Computed values

| formula | symmetry | case | functional | remark | result | expt. |
|---|---|---|---|---|---|---|
| trigonal Ba$_{2}$LaAs$_{2}$I | P$\bar{3}$m1 | - | hybrid DFT (HSE06) | - | ΔE$_{f}$ -1.68 eV per atom | - |
| tetragonal MgAl$_{2}$SiN$_{4}$ | I$\bar{4}$2m | - | r2SCAN+rVV10 | - | ΔE$_{f}$ -1.52 eV per atom | - |
| tetragonal Sr$_{3}$GeN$_{2}$ | P4/mbm | (100) face | DFT (r2SCAN) | - | E$_{vac}$ − E$_{F}$ 2.07 eV | - |
| WP | P-6m2 | - | the RPA on formation and cohesion (on r2SCAN's orbitals) | - | RPA formation energy -0.41 eV per atom; RPA atomization energy per atom 6.30 eV per atom | - |
| elpasolite Cs$_{2}$NaErF$_{6}$ | - | - | DFT (r2SCAN) | 4f moments left out | magnetization M 0.00 μB/atom | - |
| CdIn2SnP4 | I-42m | (103) surface | r2SCAN+rVV10 | - | E$_{surf}$ 0.87 J/m² | - |
| monoclinic Ti$_{2}$PoO$_{6}$ | C2/c | (100) face | DFT (r2SCAN) | - | E$_{surf}$ 0.87 J/m² | - |
| orthorhombic Zn$_{2}$SbI | Pna2$_{1}$ | temperature: 300 | Boltzmann equation in PET-MAD, on a structure that the potential relaxed and DFT didn't | - | off-diagonal share of the lattice thermal conductivity at 300 K in an MLIP-based BTE calculation 24.00 %; 4ph share of the total scattering rate of heat-carrying phonons at 300 K (phonon BTE with an ML potential) 14.0 %; phonon mean-free-path at a normalised accumulated thermal conductivity of 0.5 at 300 K (Peierls–Boltzmann equation, ML interatomic potential) 15.7 nm; phonon thermal conductivity along a at 300 K from the BTE with MLIP force constants 0.59 W m⁻¹ K⁻¹; lattice thermal conductivity along the b axis at 300 K from the Boltzmann transport equation with a machine-learning potential 0.71 W m⁻¹ K⁻¹; phonon thermal conductivity along the c axis at 300 K from the BTE with an ML potential 0.63 W m⁻¹ K⁻¹ | - |
| monoclinic Ca$_{2}$ZrNbO$_{6}$ | P2$_{1}$/c | - | r2SCAN+rVV10 | - | degree of current spin polarization (negative when minority-spin dominated) 0.00 %; r.m.s. velocity on the Fermi surface 1.35 10⁵ m/s; lowest Drude plasma frequency in any crystal direction 0.48 eV; ρλ 231.9 10⁻¹⁶ Ω m²; (ρλ)_min (best transport axis) 183.6 10⁻¹⁶ Ω m²; ρ × λ (worst-case axis) 354.1 10⁻¹⁶ Ω m² | - |
| tetragonal Cu$_{2}$S | P4$_{3}$2$_{1}$2 | - | DFT (r2SCAN) | - | ΔE$_{f}$ -0.20 eV per atom | Cu2S (α): formation enthalpy -79.5 kJ/mol (298.15 K) |
| W4IrAl2 | I4/mmm | - | SCAN | - | ρ$_{calc}$ 15.74 g/cm3; N(E$_{F}$) 0.44 per eV per atom | - |
| orthorhombic La$_{3}$Ni | Pnma | - | DFT (PBEsol) | - | bulk modulus 38 GPa | - |
| monoclinic Be$_{3}$TeSe$_{2}$ | Cc | temperature: 300, grain: 20 | r2SCAN+rVV10 | - | lattice thermal conductivity along the most conductive direction at 300 K (BTE, r2SCAN) 44.48 W m⁻¹ K⁻¹; r2SCAN-BTE orientationally averaged lattice thermal conductivity at 300 K in the isotopically pure limit 64.29 W m⁻¹ K⁻¹; 4ph scattering rate Γ$_{4ph}$ normalised by the total rate for heat-carrying modes at 300 K (BTE with r2SCAN force constants) 5.5 %; phonon MFP at 50% of cumulative κ$_{L}$ at 300 K from the Boltzmann transport equation with r2SCAN 219.5 nm; lattice contribution to the thermal conductivity along a at 300 K (Boltzmann transport, r2SCAN functional) 43.18 W m⁻¹ K⁻¹; κ$_{lat}$,b (300 K, BTE, r2SCAN) 38.77 W m⁻¹ K⁻¹ | - |
| orthorhombic Cs$_{8}$RbAuO | Cmcm | - | DFT (r2SCAN) | - | volume per atom 79.5 Å3/atom | - |
| CuB3S4 | #12 | temperature: 300 | DFT (r2SCAN) | - | c-axis κ$_{lat}$ at 300 K from first-principles Boltzmann transport (r²SCAN) 2.88 W m⁻¹ K⁻¹ | - |
| orthorhombic Li$_{2}$In$_{3}$Sn$_{3}$ | Imm2 | - | DFT (r2SCAN) | - | degree of current spin polarization (negative when minority-spin dominated) 0.00 %; lowest Drude plasma frequency in any crystal direction 3.92 eV; largest plasma energy ħω_p along any direction 4.10 eV; ρλ 26.0 10⁻¹⁶ Ω m²; (ρλ)_min (best transport axis) 24.6 10⁻¹⁶ Ω m²; ρ × λ (worst-case axis) 28.2 10⁻¹⁶ Ω m² | - |
| triclinic Zn$_{8}$(NH$_{2}$)$_{8}$ClF$_{7}$ | P1 | - | DFT (r2SCAN) | - | k²_max (thickness-shear mode) 18.6 %; largest transverse piezoelectric stress coefficient e$_{31}$,f of a film clamped in plane 0.31 C m⁻²; maximum energy harvesting figure of merit e$_{31}$,f²/ε 1.3 GPa | - |
| Sc3ZnAl7Ge | Pmmm | - | phonons alone in PBEsol, at 300 K | - | electron MFP at 300 K 14.0 nm | - |
| hexagonal ScC$_{6}$As | P6$_{3}$mc | - | DFT (r2SCAN) | - | ρ$_{calc}$ 2.12 g/cm3; formation energy ΔE$_{cp}$ relative to the most competing phases 1151 meV per atom; E$_{coh}$ per atom 5.82 eV per atom | - |
| triclinic K$_{5}$CaNi$_{6}$O$_{12}$ | P1 | - | r2SCAN+U | - | ρ$_{calc}$ 3.72 g/cm3; formation energy ΔE$_{cp}$ relative to the most competing phases 54 meV per atom | - |
| tetragonal AgAlSi$_{2}$As$_{4}$ | I$\bar{4}$ | temperature: 600, bands: hse06, carriers: electrons, doping: 19 | strained cells' levels (r2SCAN, without spin-orbit coupling) | - | conduction-band deformation potential 4.9 eV | - |
| Ni2ZnGe | Fm-3m | spin-orbit: if heavy | DFT (r2SCAN) | - | 300 K resistivity of 8-nm-wide square nanowires from r2SCAN, corrected for spin-orbit interaction where applicable 26.9 μΩ·cm | - |
| Dy6MgSc2HfS14 | Pm | - | r2SCAN+rVV10 | - | volume per atom 20.9 Å3/atom | - |
| orthorhombic Tb$_{3}$Au$_{5}$Zn$_{6}$ | Immm | (011) face | DFT (r2SCAN) | - | E$_{vac}$ − E$_{F}$ 4.05 eV | - |
| triclinic CsRbAgTaTe$_{4}$ | P$\bar{1}$ | temperature: 300 | Boltzmann equation in PET-MAD, on a structure that the potential relaxed and DFT didn't | - | directionally averaged lattice contribution to the thermal conductivity at 300 K (MLFF + BTE) 0.21 W m⁻¹ K⁻¹; MLIP-BTE average κ$_{lat}$ at 300 K with no isotope scattering 0.21 W m⁻¹ K⁻¹; average phonon linewidth-to-frequency ratio at 300 K from the Boltzmann transport equation with a machine-learned interatomic potential 7.95 %; off-diagonal share of the lattice thermal conductivity at 300 K in an MLIP-based BTE calculation 38.19 %; 4ph share of the total scattering rate of heat-carrying phonons at 300 K (phonon BTE with an ML potential) 16.3 %; phonon mean-free-path at a normalised accumulated thermal conductivity of 0.5 at 300 K (Peierls–Boltzmann equation, ML interatomic potential) 8.2 nm | - |
| HfBeSn | P-6m2 | - | optB86b-vdW | - | ΔE$_{f}$ -0.14 eV per atom | - |
| Rb4Sr3Bi(CO3)4SF3 | Pmm2 | - | rev-vdW-DF2 | - | volume per atom 17.4 Å3/atom | - |
| monoclinic ZrMo$_{2}$O$_{8}$ | C2/m | - | hybrid DFT (HSE06) | - | calculated minimum direct band gap 4.44 eV | - |
| triclinic CaGe$_{4}$Se$_{5}$ | P1 | - | r2SCAN+rVV10 | - | magnetization M 0.00 μB/atom | - |
| Ti3NbN4 | P63/mmc | spin-orbit: if heavy | phonons alone in r2SCAN, at 300 K | - | phonon contribution to the electrical resistivity at 300 K 51.12 μΩ·cm; electronic mean free path ℓ at T = 300 K from r²SCAN, with any spin–orbit coupling correction included 2.4 nm | - |
| hexagonal Fe$_{3}$GeTe$_{2}$ | P6$_{3}$/mmc | - | DFT (r2SCAN) | - | ρ$_{calc}$ 6.76 g/cm3; formation energy ΔE$_{cp}$ relative to the most competing phases 33 meV per atom; E$_{coh}$ per atom 3.81 eV per atom; N(E$_{F}$) 0.42 per eV per atom | density 7.3 g/cm³ (hexagonal, calculated from X-ray cell) |
| orthorhombic DyNiSn$_{4}$ | Cmmm | - | DFT (r2SCAN) | - | ρ$_{calc}$ 8.29 g/cm3; formation energy ΔE$_{cp}$ relative to the most competing phases 131 meV per atom; N(E$_{F}$) 0.38 per eV per atom | - |